First-principles data

At the PBE+D3(BJ) level, ordered Hf0.5Ti0.5S2 [P2/m] shows a crystal density of 4.959 g/cm^3, a mean nearest-neighbour distance of 2.449 angstrom, a Hf–neighbour distance averaged over the 6 closest atoms of 2.515 angstrom and a Ti–neighbour distance averaged over the 6 closest atoms of 2.437 angstrom.
According to r²SCAN, K2TlBi3S6 [C2/m] has a crystal density of 5.587 g/cm^3, a mean nearest-neighbour distance of 2.929 angstrom, a lattice parameter a of 7.143 angstrom, a lattice constant b of 12.37 angstrom, a lattice parameter c of 7.784 angstrom and a cell angle beta (conventional cell) of 107.8 °.
According to GGA-PBE, Se7S [I4/mmm] has a crystal density of 5.510 g/cm^3, a mean nearest-neighbour distance of 2.783 angstrom, a lattice parameter a of 7.958 angstrom, a lattice parameter c of 5.567 angstrom, a S–neighbour distance averaged over the 6 closest atoms of 2.798 angstrom and a Se–neighbour distance averaged over the 6 closest atoms of 2.804 angstrom.
At the GGA-PBEsol level, CsRbO2 [Imm2] shows a crystal density of 4.396 g/cm^3, a mean nearest-neighbour distance of 2.176 angstrom, a Cs–neighbour distance averaged over the 6 closest atoms of 2.921 angstrom and a Rb–neighbour distance averaged over the 6 closest atoms of 2.879 angstrom.
According to r²SCAN, Na3Y3Se5S [Cm] has a crystal density of 4.204 g/cm^3, a mean nearest-neighbour distance of 2.862 angstrom, a lattice parameter a of 7.110 angstrom, a lattice constant b of 12.31 angstrom, a lattice parameter c of 7.278 angstrom and a cell angle beta (conventional cell) of 109.0 °.
At the GGA-PBEsol level, Y3In2Al2GaN8 [Cm] shows a crystal density of 6.380 g/cm^3, a mean nearest-neighbour distance of 2.174 angstrom, a lattice parameter a of 21.09 angstrom, a lattice constant b of 3.214 angstrom, a lattice parameter c of 5.656 angstrom and a cell angle beta (conventional cell) of 96.27 °.
According to GGA-PBE, AuHO2 [Pmn21] has a crystal density of 9.204 g/cm^3, a mean nearest-neighbour distance of 1.426 angstrom, a lattice parameter a of 3.593 angstrom, a lattice constant b of 4.463 angstrom, a lattice parameter c of 5.175 angstrom and an Au–neighbour distance averaged over the 6 closest atoms of 2.225 angstrom.
According to GGA-PBE, ordered Ga0.5Al0.5Sb0.25As0.75 [Pm] has a crystal density of 4.464 g/cm^3, a mean nearest-neighbour distance of 2.509 angstrom, a lattice parameter a of 7.166 angstrom, a lattice constant b of 4.142 angstrom, a lattice parameter c of 7.172 angstrom and a cell angle beta (conventional cell) of 109.3 °.